With r2SCAN with HSE06 band edges, we obtain for an yttrium vacancy (V(Y)) in IrY3O6 (space group R-3) (remark: further charges may be stable) a 0–0 transition energy for electron capture starting from charge state -2 of 2.10 eV, a lattice relaxation energy for electron capture by the -2 charge state of 0.52 eV, a mean energy of the phonons coupled to electron capture by a center of charge -2 of 73 meV, a S (Huang–Rhys, lower bound) for e⁻ capture at q = -2 of 7.2, a classical ΔE_b for nonradiative electron capture at charge -2 of 1.18 eV and a vertical emission energy for radiative electron capture by the -2 state of 1.58 eV.
Calculations on an antimony-on-germanium substitution (Sb(Ge)) in CdCu2GeTe3S (space group Cm) with r2SCAN+rVV10 with HSE06 band edges yield a donor level (+/0) above E_v of 0.55 eV and a donor level (+/0) below E_c of 0.21 eV.
Calculations on a fluorine-on-sulfur substitution (F(S)) in Si2Se3S (space group Cm) with HSE06 yield a donor level (+/0) above E_v of 1.11 eV, a donor level (+/0) below E_c of 1.78 eV, an acceptor level (0/-) above E_v of 2.01 eV and an acceptor level (0/-) below E_c of 0.88 eV.
With r2SCAN+rVV10 with HSE06 band edges, we obtain for a nitrogen vacancy (V(N)) in C6H7N3O3 (space group P212121) (4a (0.19, 0.93, 0.87)) (remark: Its formation energy is below zero at every Fermi level, so either the crystal takes up this defect in bulk, or a competing phase that would limit it isn't listed) a ZPL (h⁺ capture at q = -1) of 3.73 eV, a relaxation energy E_rel (hole capture, initial charge -1) of 1.37 eV, a peak emission energy E_em for hole capture at charge -1 (if radiative) of 2.36 eV and a PL band width W(300 K) for hole capture by the -1 state of 0.73 eV.
With r2SCAN+rVV10, we obtain for the (011) surface of K2ReOCl5 (space group Pnma) (ending in KCl over Cl and O) a surface energy of 0.18 J/m2.
With HSE06, we obtain for the lanthanum-yttrium pair (La(Hf)–Y(Zr)) in ZrHfO4 (space group Pc) (ordered alloy) (remark: the host may rearrange around La_Hf–Y_Zr(+1); the host may rearrange around La_Hf(+1)) an E_b (positive if bound) for La(Hf)^{•} + Y(Zr)^{×} ⇌ (La(Hf)–Y(Zr))^{•} of 0.70 eV.
Calculations on interstitial fluorine (F(i)) in hexagonal MgRbF3 with r2SCAN with HSE06 band edges yield a donor level (+/0) above E_v of 1.53 eV, a donor level (+/0) below E_c of 7.76 eV, an acceptor level (0/-) above E_v of 3.31 eV and an acceptor level (0/-) below E_c of 5.99 eV.
Calculations on the (010) surface plane of brownmillerite-type GaFeCa2O5 (top layer a half layer of O, then Ca, from the bulk band edges) with r2SCAN+U yield an ionization energy of 4.67 eV.